{"compound": "Ho2Hg", "space_group": "I4/mmm", "method": "rev-vdW-DF2", "volumetric mass density [g/cc]": 11.07, "total DOS at the Fermi energy [per eV per atom]": 1.19}
{"compound": "LuAuO2", "space_group": "P63/mmc", "method": "DFT (r2SCAN)", "volumetric mass density [g/cc]": 10.74, "formation energy ΔEcp relative to the most competing phases [meV/atom]": 57, "energy of cohesion [eV atom⁻¹]": 5.78}
{"compound": "orthorhombic Ag3Au5", "space_group": "Cmmm, orthorhombic", "method": "DFT (r2SCAN)", "volumetric mass density [g/cc]": 15.61, "formation energy ΔEcp relative to the most competing phases [meV/atom]": 1, "energy of cohesion [eV atom⁻¹]": 3.28, "total DOS at the Fermi energy [per eV per atom]": 0.25}
{"compound": "trigonal Co4Ni7Cu", "space_group": "P-3m1, trigonal", "method": "DFT (r2SCAN)", "volumetric mass density [g/cc]": 9.24, "formation energy ΔEcp relative to the most competing phases [meV/atom]": 29, "energy of cohesion [eV atom⁻¹]": 4.60, "total DOS at the Fermi energy [per eV per atom]": 0.93}
{"compound": "rhombohedral Zr4N3", "space_group": "R-3m, rhombohedral", "method": "DFT (r2SCAN)", "volumetric mass density [g/cc]": 6.96, "formation energy ΔEcp relative to the most competing phases [meV/atom]": 29, "energy of cohesion [eV atom⁻¹]": 6.97, "total DOS at the Fermi energy [per eV per atom]": 0.38}
{"compound": "rhombohedral TlSmTe2", "space_group": "R-3m, rhombohedral", "method": "r2SCANh", "volumetric mass density [g/cc]": 7.03, "formation energy ΔEcp relative to the most competing phases [meV/atom]": -67, "observed": "density 7.08 g/cm³ (α-NaFeO2 type, X-ray density)"}
{"compound": "monoclinic AgGaSeS", "space_group": "Cc, monoclinic", "method": "r2SCAN+rVV10", "volumetric mass density [g/cc]": 5.27, "formation energy ΔEcp relative to the most competing phases [meV/atom]": 3, "energy of cohesion [eV atom⁻¹]": 3.56}
{"compound": "2H-WTe2", "space_group": "P6_3/mmc, hexagonal", "method": "r2SCAN+D4", "volumetric mass density [g/cc]": 9.38, "formation energy ΔEcp relative to the most competing phases [meV/atom]": 31, "observed": "WTe2 (Pmn21): density 9.43 g/cm³"}
{"compound": "orthorhombic Al2VO5", "space_group": "Cmcm, orthorhombic", "method": "DFT (r2SCAN)", "volumetric mass density [g/cc]": 3.83, "formation energy ΔEcp relative to the most competing phases [meV/atom]": 50, "energy of cohesion [eV atom⁻¹]": 6.26}
{"compound": "orthorhombic Th2Al2C3", "space_group": "Pnnm, orthorhombic", "method": "DFT (PBEsol)", "volumetric mass density [g/cc]": 8.54, "formation energy ΔEcp relative to the most competing phases [meV/atom]": -47, "total DOS at the Fermi energy [per eV per atom]": 0.14}
{"compound": "Y2MoRu3", "space_group": "P63/mmc", "method": "r2SCAN+rVV10", "volumetric mass density [g/cc]": 8.91, "formation energy ΔEcp relative to the most competing phases [meV/atom]": 13, "energy of cohesion [eV atom⁻¹]": 6.06, "total DOS at the Fermi energy [per eV per atom]": 0.79}
{"compound": "beta1-Ni3Si", "method": "DFT (r2SCAN)", "volumetric mass density [g/cc]": 8.13, "formation energy ΔEcp relative to the most competing phases [meV/atom]": -16, "total DOS at the Fermi energy [per eV per atom]": 0.51, "observed": "density 7.91 g/cm³ (X-ray)"}
{"compound": "MgSnO3", "space_group": "R3c", "method": "DFT (r2SCAN)", "volumetric mass density [g/cc]": 5.70, "energy of cohesion [eV atom⁻¹]": 5.01}
{"compound": "orthorhombic Hf2Sb3Te", "space_group": "Pnnm, orthorhombic", "method": "r2SCAN+rVV10", "volumetric mass density [g/cc]": 9.70, "formation energy ΔEcp relative to the most competing phases [meV/atom]": 112, "energy of cohesion [eV atom⁻¹]": 4.56, "total DOS at the Fermi energy [per eV per atom]": 0.37}
{"compound": "orthorhombic Pb(HCO2)2", "space_group": "P2_12_12_1, orthorhombic", "method": "r2SCAN+rVV10", "volumetric mass density [g/cc]": 4.81, "formation energy ΔEcp relative to the most competing phases [meV/atom]": 133, "energy of cohesion [eV atom⁻¹]": 4.92}
{"compound": "orthorhombic Nd3As2Se", "space_group": "Immm, orthorhombic", "method": "DFT (r2SCAN)", "volumetric mass density [g/cc]": 6.73, "formation energy ΔEcp relative to the most competing phases [meV/atom]": -6, "total DOS at the Fermi energy [per eV per atom]": 0.27}
{"compound": "rhombohedral AlS", "space_group": "R3m, rhombohedral", "method": "r2SCAN+D4", "volumetric mass density [g/cc]": 2.24, "formation energy ΔEcp relative to the most competing phases [meV/atom]": 40}
{"compound": "Y5MgIn3", "space_group": "P63/mcm", "method": "DFT (r2SCAN)", "volumetric mass density [g/cc]": 5.44, "formation energy ΔEcp relative to the most competing phases [meV/atom]": 10, "energy of cohesion [eV atom⁻¹]": 3.79, "total DOS at the Fermi energy [per eV per atom]": 0.56}
{"compound": "cubic LaIn3", "space_group": "Pm-3m, cubic", "system": "non-spin-polarized", "method": "DFT (r2SCAN)", "volumetric mass density [g/cc]": 7.41, "energy of cohesion [eV atom⁻¹]": 3.37, "total DOS at the Fermi energy [per eV per atom]": 0.576}
{"compound": "tetragonal Ho4Mn3RuSi4", "space_group": "P-4m2, tetragonal", "method": "DFT (r2SCAN)", "volumetric mass density [g/cc]": 7.67, "formation energy ΔEcp relative to the most competing phases [meV/atom]": 4, "total DOS at the Fermi energy [per eV per atom]": 0.48}
{"compound": "hexagonal Pr3ZrSb5", "space_group": "P6_3/mcm, hexagonal", "method": "DFT (r2SCAN)", "volumetric mass density [g/cc]": 7.34, "formation energy ΔEcp relative to the most competing phases [meV/atom]": 45, "total DOS at the Fermi energy [per eV per atom]": 0.39}
{"compound": "orthorhombic YP5O14", "space_group": "Pnma, orthorhombic", "method": "DFT (r2SCAN)", "volumetric mass density [g/cc]": 3.11, "formation energy ΔEcp relative to the most competing phases [meV/atom]": -20, "energy of cohesion [eV atom⁻¹]": 5.58}
{"compound": "monoclinic Ag2HgSiTeS3", "space_group": "Cm, monoclinic", "method": "r2SCAN+rVV10", "volumetric mass density [g/cc]": 5.84, "formation energy ΔEcp relative to the most competing phases [meV/atom]": 68, "energy of cohesion [eV atom⁻¹]": 3.27}
{"compound": "orthorhombic CdAsP", "space_group": "I2_12_12_1, orthorhombic", "method": "DFT (r2SCAN)", "volumetric mass density [g/cc]": 5.06, "formation energy ΔEcp relative to the most competing phases [meV/atom]": 30, "energy of cohesion [eV atom⁻¹]": 2.59}
{"compound": "ScNiCu2", "space_group": "R-3m", "method": "DFT (r2SCAN)", "volumetric mass density [g/cc]": 7.00, "formation energy ΔEcp relative to the most competing phases [meV/atom]": 60, "energy of cohesion [eV atom⁻¹]": 4.37, "total DOS at the Fermi energy [per eV per atom]": 0.62}
{"compound": "hexagonal Y2Rh9B6", "space_group": "P6/mmm, hexagonal", "method": "DFT (r2SCAN)", "volumetric mass density [g/cc]": 8.48, "formation energy ΔEcp relative to the most competing phases [meV/atom]": -32, "energy of cohesion [eV atom⁻¹]": 6.25, "total DOS at the Fermi energy [per eV per atom]": 0.18}
{"compound": "triclinic Au2V2O7", "space_group": "P-1, triclinic", "method": "r2SCAN+U", "volumetric mass density [g/cc]": 5.79, "formation energy ΔEcp relative to the most competing phases [meV/atom]": 81}
{"compound": "B13C2", "space_group": "R-3m", "method": "DFT (r2SCAN)", "volumetric mass density [g/cc]": 2.46, "formation energy ΔEcp relative to the most competing phases [meV/atom]": -8, "energy of cohesion [eV atom⁻¹]": 6.45, "total DOS at the Fermi energy [per eV per atom]": 0.22, "observed": "B6.5C (alloy, R-3m): density 2.44 g/cm³ (X-ray)"}
{"compound": "rhombohedral LiTaF6", "space_group": "R-3, rhombohedral", "method": "r2SCAN+D4", "volumetric mass density [g/cc]": 4.86, "formation energy ΔEcp relative to the most competing phases [meV/atom]": -73}
{"compound": "monoclinic Zn3O(SO4)2", "space_group": "P2_1/m, monoclinic", "method": "r2SCAN+rVV10", "volumetric mass density [g/cc]": 3.98, "formation energy ΔEcp relative to the most competing phases [meV/atom]": 17, "energy of cohesion [eV atom⁻¹]": 4.24}
{"compound": "Y3MnCo8", "space_group": "R3m", "method": "DFT (r2SCAN)", "volumetric mass density [g/cc]": 7.44, "formation energy ΔEcp relative to the most competing phases [meV/atom]": 52, "energy of cohesion [eV atom⁻¹]": 4.55, "total DOS at the Fermi energy [per eV per atom]": 0.82}
{"compound": "monoclinic GdTa4O12", "space_group": "Pm, monoclinic", "method": "DFT (r2SCAN)", "volumetric mass density [g/cc]": 7.69, "formation energy ΔEcp relative to the most competing phases [meV/atom]": 98, "energy of cohesion [eV atom⁻¹]": 7.17}